First-principles data

| crystal | symmetry | system | theory | remark | result |
|---|---|---|---|---|---|
| tetragonal PrB4 (praseodymium tetraboride) | P4/mbm | (1 0 0) surface, d_slab = 7.1 Å | GGA-PBEsol | - | average nearest-neighbor distance 1.871 Å; slab thickness d between the centres of the outermost atoms 6.129 Å; smallest interatomic separation 1.634 Å |
| BaLaAu4 | - | (11-20) film, about 7 Å thick (on the ordered crystal's own axes), with Pt for the outermost Au | GGA-PBEsol | - | average nearest-neighbor distance 2.836 Å; z_max − z_min of the atomic positions 4.654 Å; minimum distance d_min from a substitution site to any atom in the rest of the slab 2.652 Å |
| Ru2AlSi | P4/mmm | (110) surface, 8.3 Å film | r²SCAN | - | average nearest-neighbor distance 2.495 Å; slab thickness d between the centres of the outermost atoms 6.191 Å; smallest interatomic separation 2.447 Å |
| tetragonal Pt1 Rh4 Ta5 | P4/mmm | (1 1 0) surface, d_slab = 6.0 Å | r²SCAN | - | average nearest-neighbor distance 2.682 Å; slab thickness d between the centres of the outermost atoms 3.999 Å; smallest interatomic separation 2.608 Å |
| V7Fe6 | R-3m | (10-11) surface, 11.9 Å film | GGA-PBEsol | doubtful | average nearest-neighbor distance 2.329 Å; slab thickness d between the centres of the outermost atoms 11.32 Å; smallest interatomic separation 2.265 Å |
| orthorhombic P3 Tc1 | Pnma | (0 1 0) surface, d_slab = 7.7 Å | r²SCAN | - | average nearest-neighbor distance 2.225 Å; slab thickness d between the centres of the outermost atoms 6.351 Å; smallest interatomic separation 2.156 Å |
| orthorhombic Mo2 Nb2 Zr1 | Cmcm | (0 0 1) surface, d_slab = 7.0 Å | r²SCAN | - | average nearest-neighbor distance 2.698 Å; slab thickness d between the centres of the outermost atoms 4.710 Å; smallest interatomic separation 2.597 Å |
| orthorhombic CuInS2 (copper indium sulfide) | Pnma | (0 1 0) surface, d_slab = 9.5 Å | HSE | - | average nearest-neighbor distance 2.300 Å; slab thickness d between the centres of the outermost atoms 8.285 Å; smallest interatomic separation 2.179 Å |
| tetragonal Pt1 Ta1 | P4/nmm | (1 1 0) surface, d_slab = 11.8 Å | r²SCAN | - | average nearest-neighbor distance 2.633 Å; slab thickness d between the centres of the outermost atoms 9.491 Å; smallest interatomic separation 2.595 Å |
| orthorhombic La1 P5 Y4 | Immm | (0 1 0) surface, d_slab = 11.4 Å | r²SCAN | - | average nearest-neighbor distance 2.829 Å; slab thickness d between the centres of the outermost atoms 8.931 Å; smallest interatomic separation 2.756 Å |
| Mg3YZn3 | P63/m | (0001) surface, 4.5 Å film | r²SCAN | - | average nearest-neighbor distance 2.753 Å; slab thickness d between the centres of the outermost atoms 2.645 Å; smallest interatomic separation 2.722 Å |
| trigonal lithium hexafluorozirconate | - | (11-20) surface, d_slab = 5.0 Å | r²SCAN | - | average nearest-neighbor distance 1.914 Å; slab thickness d between the centres of the outermost atoms 3.574 Å; smallest interatomic separation 1.850 Å |
| hexagonal Al2O3 (aluminum oxide) | P6_3/mmc | (10-10) surface, d_slab = 5.2 Å | HSE | - | average nearest-neighbor distance 1.794 Å; slab thickness d between the centres of the outermost atoms 4.041 Å; smallest interatomic separation 1.685 Å |
| cubic NdN (neodymium mononitride) | Fm-3m | (1 1 0) surface, d_slab = 8.8 Å | GGA-PBEsol | - | average nearest-neighbor distance 2.321 Å; slab thickness d between the centres of the outermost atoms 6.942 Å; smallest interatomic separation 2.245 Å |
| orthorhombic KAgF3 (potassium trifluoroargentate(II)) | Pnma | (1 0 0) surface, d_slab = 9.2 Å | r²SCAN | - | average nearest-neighbor distance 2.178 Å; slab thickness d between the centres of the outermost atoms 8.157 Å; smallest interatomic separation 2.014 Å |
| tetragonal Pd1 Rh5 | P4/mmm | (1 1 0) surface, d_slab = 3.8 Å | r²SCAN | - | average nearest-neighbor distance 2.571 Å; slab thickness d between the centres of the outermost atoms 1.963 Å; smallest interatomic separation 2.542 Å |